Within Meep, on r2SCAN, half-Heusler MgPdSb [F-43m] (gap: HSE06, wavelength: 365, period: 100, width: 30, height: 200) is found to have a 365 nm extinction ratio as a wire-grid polarizer of 51.4 dB and a wire-grid polarizer transmittance at 365 nm of 55 %.